Simulation summary

With PET-MAD-S 1.6 (machine-learned potential), we obtain for PdPtSi in F-43m (under uniaxial strain of -3% in the [001] direction) a strain energy Es of 7.847 meV/atom and an axial stress under uniaxial loading (tensile positive) of -6.089 GPa.

With GGA-PBE, we obtain for PdPtZn2 in Pmmm (+2% isotropic strain within the (001) plane) (remark: doubtful: it includes the strain energy of another functional's geometry) a strain energy Es of -5.511 meV/atom.

Calculations on CSi6Sn in P-42m (-0.5% isotropic strain within the (001) plane) with GGA-PBEsol yield a strain energy Es of 0.489 meV/atom and a mean in-plane normal stress in the tension-positive convention of -0.796 GPa.

Calculations on Co6NiPt in P-6m2 (under uniaxial strain of +0.8% in the [0001] direction) with SevenNet-l3i5 (machine-learned potential) yield a strain energy Es of 0.778 meV/atom and an axial stress under uniaxial loading (tensile positive) of 2.702 GPa.

Calculations on Co6Fe5NiPt2 in P4mm (under uniaxial strain of +3% in the [110] direction) with EAM (force field) yield a strain energy Es of 6.577 meV/atom and an axial stress under uniaxial loading (tensile positive) of 6.126 GPa.

With PET-OMAD-S (machine-learned potential), we obtain for AsNi2P in P-6m2 (+2% isotropic strain within the (0001) plane) a strain energy Es of 7.543 meV/atom and a mean in-plane normal stress in the tension-positive convention of 4.512 GPa.

With PET-OMAD-S (machine-learned potential), we obtain for La2IrAuSi2 in Imm2 (+3% uniaxial strain along [100], other dimensions held) a strain energy Es of 7.833 meV/atom and an axial stress under uniaxial loading (tensile positive) of 3.794 GPa.

With GFN1-xTB (tight binding), we obtain for As2Ga5P3 in R3m (under uniaxial strain of +0.5% in the [0001] direction) a strain energy Es of 0.192 meV/atom and an axial stress under uniaxial loading (tensile positive) of 0.536 GPa.

Calculations on C2N4Si in Cc (sheared by +0.75% between the [010] and [001] axes) with GGA-PBE yield a strain energy Es of 0.176 meV/atom and a shear stress τ of 0.993 GPa.

With PBE+D3(BJ), we obtain for Hf2SSe3 in P3m1 (-1.5% isotropic strain within the (0001) plane) a strain energy Es of 5.051 meV/atom and a mean in-plane normal stress in the tension-positive convention of -2.317 GPa.

Calculations on HfO4Ti in F-43m (+1% isotropic strain within the (001) plane) with PBEsol+D3(BJ)+SOC yield a strain energy Es of 0.928 meV/atom and a mean in-plane normal stress in the tension-positive convention of 0.559 GPa.

Calculations on HfSi2Ti in P21/m (under uniaxial strain of +1% in the [010] direction) with PET-OMat-S (machine-learned potential) yield a strain energy Es of 0.937 meV/atom and an axial stress under uniaxial loading (tensile positive) of 1.789 GPa.

With CHGNet 0.3.0 (machine-learned potential), we obtain for CoFeNbSi in F-43m (under uniaxial strain of +3% in the [110] direction) a strain energy Es of 0.836 meV/atom and an axial stress under uniaxial loading (tensile positive) of 1.877 GPa.

Calculations on BiSbTe3 in P3m1 (under uniaxial strain of +4.5% in the [11-20] direction) with rev-vdW-DF2 yield a strain energy Es of 9.092 meV/atom and an axial stress under uniaxial loading (tensile positive) of 1.876 GPa.

With GGA-PBEsol, we obtain for zinc-blende BN (under uniaxial strain of +3% in the [111] direction) a strain energy Es of 14.48 meV/atom and an axial stress under uniaxial loading (tensile positive) of 26.88 GPa.

Calculations on Cd3ZnTe2Se2 in Cmm2 (+0.5% biaxial strain in the (010) plane) with PET-OMat-S (machine-learned potential) yield a strain energy Es of 0.352 meV/atom and a mean in-plane normal stress in the tension-positive convention of 0.357 GPa.

Calculations on LaAlTa2S8 in Cm (-2% biaxial strain in the (001) plane) with r2SCAN meta-GGA (remark: doubtful: it includes the strain energy of another functional's geometry) yield a strain energy Es of 3.227 meV/atom.

Calculations on BaO6Sn3Sr2 in C2 (-3.6% isotropic strain within the (001) plane) with r2SCAN meta-GGA yield a strain energy Es of 19.80 meV/atom and a mean in-plane normal stress in the tension-positive convention of -5.447 GPa.

With PET-OMAD-S+D3(BJ) (machine-learned potential), we obtain for HfS8SnZr2 in C2/m (-3% isotropic strain within the (001) plane) a strain energy Es of 14.41 meV/atom and a mean in-plane normal stress in the tension-positive convention of -3.843 GPa.

Calculations on Pt4S3Se3Te2 in Pm (+4.5% uniaxial deformation along [100], cell otherwise fixed) with vdW-DF-C09 yield a strain energy Es of 5.371 meV/atom and an axial stress under uniaxial loading (tensile positive) of 1.735 GPa.

With rigid-ion Morse (force field), we obtain for O8Ti3Zr in Cm (sheared by +4.5% between the [001] and [010] axes) a strain energy Es of 6.230 meV/atom and a shear stress τ of 3.642 GPa.

Calculations on Co5Pd3Si8 in Cm (+3% uniaxial deformation along [100], cell otherwise fixed) with MACE-MPA-0 (machine-learned potential) yield a strain energy Es of 8.229 meV/atom and an axial stress under uniaxial loading (tensile positive) of 6.730 GPa.

Calculations on Al5InSb6 in P31m (+1% isotropic strain within the (0001) plane) with GGA-PBE yield a strain energy Es of 2.055 meV/atom and a mean in-plane normal stress in the tension-positive convention of 1.035 GPa.

With Tersoff (force field), we obtain for GeSi2 in P3m1 (+2% uniaxial deformation along [0001], cell otherwise fixed) a strain energy Es of 4.616 meV/atom and an axial stress under uniaxial loading (tensile positive) of 3.499 GPa.

With r2SCAN meta-GGA, we obtain for SnSi4Ge11 in Pm (-1% biaxial strain in the (010) plane) a strain energy Es of 2.791 meV/atom and a mean in-plane normal stress in the tension-positive convention of -1.833 GPa.

With GGA-PBEsol, we obtain for C2GaNb in P63mc (-1.5% isotropic strain within the (11-20) plane) a strain energy Es of 4.368 meV/atom and a mean in-plane normal stress in the tension-positive convention of -3.050 GPa.

With GFN1-xTB (tight binding), we obtain for InP (under uniaxial strain of +0.8% in the [001] direction) a strain energy Es of 0.253 meV/atom and an axial stress under uniaxial loading (tensile positive) of 0.379 GPa.

With MACE-MPA-0 (machine-learned potential), we obtain for Lu4AlNbO10 in Cc (+3% biaxial strain in the (001) plane) a strain energy Es of 13.14 meV/atom and a mean in-plane normal stress in the tension-positive convention of 4.775 GPa.

With DFT-LDA, we obtain for In4SbP3 in P-43m (+2.4% biaxial strain in the (001) plane, other dimensions held) a strain energy Es of 12.38 meV/atom and a mean in-plane normal stress in the tension-positive convention of 2.960 GPa.

Calculations on Cd3Se4Zn in P3m1 (sheared by +4.5% between the [11-20] and [1-100] axes) with PET-OMAD-S+D3(BJ) (machine-learned potential) yield a strain energy Es of 2.251 meV/atom and a shear stress τ of 0.622 GPa.

Calculations on Ge4Si6W5 in Cm ((001) biaxial strain, ε∥ = +2%, ε⊥ = 0) with GGA-PBEsol (remark: doubtful) yield a strain energy Es of 17.95 meV/atom.

With GGA-PBE, we obtain for S2SeZn3 in C222 (under uniaxial strain of -2.4% in the [010] direction) a strain energy Es of 3.508 meV/atom and an axial stress under uniaxial loading (tensile positive) of -2.145 GPa.